Calculated properties

Formula; Case; Functional; Remark; Result
amorphous In2O3; In atom (bonded to 6 O at 2.06 to 2.29 Å), defect-free, quenched sample 6; DFT (r2SCAN); "such values missed their lab check, which had only other elements; a learned potential made the glass"; "C_Q (e²qQ/h) of ¹¹⁵In 155 MHz; asymmetry parameter η of the electric field gradient tensor 0.81"
a-In-Zn-O (cation ratio In:Zn = 5:1); In atom (bonded to 6 O at 2.07 to 2.33 Å), defect-free, quenched sample 4; HSE06 on r2SCAN geometries; "such values missed their lab check, which had only other elements; a learned potential made the glass"; C_Q (e²qQ/h) of ¹¹⁵In -187 MHz
a-In-Ga-O (cation ratio In:Ga = 3:1); "In atom (bonded to 7 O; to 6 O without the defect; 3.99 Å from the defect) at interstitial H (charge -1; as H on metal; nearest metals In at 1.8 Å, In at 1.9 Å, In at 2.9 Å, In at 3.2 Å and In at 3.3 Å)"; DFT (r2SCAN); "such values missed their lab check, which had only other elements; a learned potential made the glass; usually not the lowest form at this charge"; "C_Q (e²qQ/h) of ¹¹⁵In -172 MHz; asymmetry parameter η of the electric field gradient tensor 0.46"
a-In-Ga-O (cation ratio In:Ga = 2:1); In atom (bonded to 6 O at 2.08 to 2.41 Å), defect-free, quenched sample 3; DFT (r2SCAN); "such values missed their lab check, which had only other elements; a learned potential made the glass"; "C_Q (e²qQ/h) of ¹¹⁵In 313 MHz; asymmetry parameter η of the electric field gradient tensor 0.79"
a-In-Zn-O (cation ratio In:Zn = 2:1); In atom (bonded to 5 O at 2.12 to 2.22 Å), defect-free, quenched sample 4; HSE06 on r2SCAN geometries; "such values missed their lab check, which had only other elements; a learned potential made the glass"; C_Q (e²qQ/h) of ¹¹⁵In 265 MHz
amorphous 3:2:1 indium-gallium-zinc oxide; "In atom (bonded to 5 O; to 6 O without the defect; 2.36 Å from the defect) at an O vacancy (charge +2; the missing O was bonded to 4 In; nearest metals In at 2.4 Å, In at 2.4 Å, In at 2.6 Å, In at 2.7 Å and Ga at 3.3 Å)"; DFT (r2SCAN); "such values missed their lab check, which had only other elements; a learned potential made the glass; includes a lasting rearrangement of the glass"; "C_Q (e²qQ/h) of ¹¹⁵In 149 MHz; asymmetry parameter η of the electric field gradient tensor 0.86"
amorphous In-Zn oxide (In:Zn = 1:3); In atom (bonded to 6 O at 2.12 to 2.43 Å), defect-free, quenched sample 5; DFT (r2SCAN); "such values missed their lab check, which had only other elements; a learned potential made the glass"; "C_Q (e²qQ/h) of ¹¹⁵In 239 MHz; asymmetry parameter η of the electric field gradient tensor 0.23"
amorphous 4:1:1 indium-gallium-zinc oxide; "In atom (bonded to 6 O; 3.59 Å from the defect) at interstitial H (charge -1; as H on metal; nearest metals In at 1.8 Å, In at 2.1 Å, Zn at 3.0 Å, In at 3.1 Å and In at 3.4 Å)"; HSE06 on r2SCAN geometries; "such values missed their lab check, which had only other elements; a learned potential made the glass; usually not the lowest form at this charge"; C_Q (e²qQ/h) of ¹¹⁵In -212 MHz
amorphous InGaZnO4 with a low mass density of 5.24 g cm⁻³; "In atom (bonded to 6 O; to 7 O without the defect; 2.47 Å from the defect) at an O vacancy (charge +2; the missing O was bonded to 1 In, 1 Ga and 1 Zn; nearest metals Ga at 2.4 Å, In at 2.5 Å, Zn at 2.6 Å, Ga at 2.8 Å and Zn at 3.3 Å)"; LAK on r2SCAN geometries; "such values missed their lab check, which had only other elements; a learned potential made the glass"; C_Q (e²qQ/h) of ¹¹⁵In 236 MHz
amorphous 10:1:1 indium-gallium-zinc oxide; "In atom (with a share of the trapped electrons; neighbours O at 2.08, 2.09 and 2.24 Å; nearest metal In at 2.92 Å; 1.36 Å from the defect) at an O vacancy (charge 0; the missing O was bonded to 4 In; nearest metals In at 1.4 Å, In at 2.1 Å, In at 2.2 Å, In at 2.5 Å and In at 3.8 Å)"; LAK on r2SCAN geometries; "such values missed their lab check, which had only other elements; a learned potential made the glass; it may ionize in a larger cell"; "C_Q (e²qQ/h) of ¹¹⁵In 286 MHz; asymmetry parameter η of the electric field gradient tensor 0.54"
amorphous 1:4:1 indium-gallium-zinc oxide; "In atom (bonded to 5 O; 2.73 Å from the defect) at interstitial H (charge -1; as a hydroxyl; nearest metals Zn at 2.7 Å, In at 2.7 Å, In at 3.1 Å, Zn at 3.2 Å and Ga at 3.3 Å)"; DFT (r2SCAN); "such values missed their lab check, which had only other elements; a learned potential made the glass; metals trap two of the electrons, and in HSE06 such forms are almost never as stable as charge +1"; "C_Q (e²qQ/h) of ¹¹⁵In -121 MHz; asymmetry parameter η of the electric field gradient tensor 0.48"
amorphous 3:1:1 indium-gallium-zinc oxide; In atom (bonded to 4 O at 1.99 to 2.10 Å), defect-free, quenched sample 6; HSE06 on r2SCAN geometries; "such values missed their lab check, which had only other elements; a learned potential made the glass"; C_Q (e²qQ/h) of ¹¹⁵In -291 MHz
amorphous 2:3:1 indium-gallium-zinc oxide; "In atom (bonded to 4 O; to 5 O without the defect; 2.56 Å from the defect) at interstitial H (charge -1; as H on metal; nearest metals Zn at 1.6 Å, Zn at 1.8 Å, In at 2.6 Å, Ga at 3.1 Å and Ga at 3.4 Å)"; HSE06 on r2SCAN geometries; "such values missed their lab check, which had only other elements; a learned potential made the glass; usually not the lowest form at this charge; includes a lasting rearrangement of the glass"; C_Q (e²qQ/h) of ¹¹⁵In 379 MHz
a-In-Zn-O (cation ratio In:Zn = 1:2); "In atom (bonded to 6 O and 1 H; to 6 O without the defect; 1.96 Å from the defect) at interstitial H (charge -1; as H on metal; nearest metals Zn at 1.7 Å, Zn at 2.0 Å, In at 2.0 Å, In at 2.8 Å and Zn at 3.3 Å)"; LAK on r2SCAN geometries; "such values missed their lab check, which had only other elements; a learned potential made the glass; it may ionize in a larger cell; usually not the lowest form at this charge"; C_Q (e²qQ/h) of ¹¹⁵In -96 MHz
amorphous In-Ga oxide (In:Ga = 1:2); "In atom (bonded to 6 O; 2.61 Å from the defect) at interstitial H (charge -1; as a hydroxyl; nearest metals Ga at 2.5 Å, In at 2.6 Å, Ga at 2.8 Å, In at 2.9 Å and Ga at 2.9 Å)"; DFT (r2SCAN); "such values missed their lab check, which had only other elements; a learned potential made the glass; metals trap two of the electrons, and in HSE06 such forms are almost never as stable as charge +1; includes a lasting rearrangement of the glass; the sign means little, as η is near 1"; "C_Q (e²qQ/h) of ¹¹⁵In -131 MHz; asymmetry parameter η of the electric field gradient tensor 0.94"
amorphous In-Ga oxide (In:Ga = 1:1); "In atom (neighbours O at 2.07, 2.07, 2.13, 2.17 and 2.18 Å; nearest metal Ga at 3.14 Å; 2.66 Å from the defect) at interstitial H (charge +1; as a hydroxyl; nearest metals In at 2.7 Å, In at 2.7 Å, In at 2.8 Å, Ga at 3.0 Å and Ga at 3.4 Å)"; HSE06 on r2SCAN geometries; "such values missed their lab check, which had only other elements; a learned potential made the glass; the sign means little, as η is near 1"; "C_Q (e²qQ/h) of ¹¹⁵In 72 MHz; asymmetry parameter η of the electric field gradient tensor 0.92"
amorphous 2:1:3 indium-gallium-zinc oxide; "In atom (bonded to 6 O; 2.82 Å from the defect) at interstitial H (charge -1; as a hydroxyl; nearest metals Zn at 2.6 Å, Zn at 2.6 Å, In at 2.6 Å, In at 2.8 Å and In at 2.8 Å)"; LAK on r2SCAN geometries; "such values missed their lab check, which had only other elements; a learned potential made the glass; it may ionize in a larger cell; metals trap two of the electrons, and in HSE06 such forms are almost never as stable as charge +1; includes a lasting rearrangement of the glass"; C_Q (e²qQ/h) of ¹¹⁵In 207 MHz